DFT results

r2SCAN run on RuRh2IrGa4 (space group R-3m) finished: reflectance (450 nm) = 47 %, reflectance (550 nm) = 48 %, reflectance (633 nm) = 48 %, reflectance (650 nm) = 48 %
r2SCAN run on cesium rubidium europium fluoride CsRb2EuF6 (space group C2/m) finished: nearest neighbours (Eu–F) = 2.23 Å, nearest neighbours (Rb–F) = 2.78 Å, nearest neighbours (Cs–F) = 2.89 Å
r2SCAN run on DyCo4B (space group P6/mmm) finished: width of hyperbolic range = 0.00 eV, mean interband ε2 from 800 to 2500 nm = 48
r2SCAN run on thorium tungsten nitride Th3WN6 (space group Cmc21) finished: computed least direct gap with spin-orbit coupling = 2.63 eV
r2SCAN run on Ta-Nb-Mn compound Ta3NbMn8 (space group P3m1) finished: states at the Fermi level = 0.74 per eV per atom
r2SCAN run on In2CuPS2 (space group I-4m2) finished: electron density of states mass = 0.073 m_e, effective density of conduction states at 300 K = 4.9e+17 per cm³, distance to the next conduction band = 1.79 eV, hole mass = 0.89 m_e, hole density of states mass = 1.3 m_e, effective density of valence states at 300 K = 3.6e+19 per cm³
r2SCAN+U run on MgTiSn(PO4)3 (space group R3c) finished: electrons per atom (filled shells, P 3p) = 1.0, band centre from the valence band top (filled shells, P 3p) = -7.78 eV, electrons per atom (filled shells, O 2p) = 5.0, band centre from the valence band top (filled shells, O 2p) = -5.49 eV
r2SCAN run on barium palladium iridium oxide Ba2PdIrO6 (space group I4/m) finished: nearest neighbours (Ir–O) = 1.94 Å, nearest neighbours (Pd–O) = 2.03 Å, nearest neighbours (Ba–O) = 2.76 Å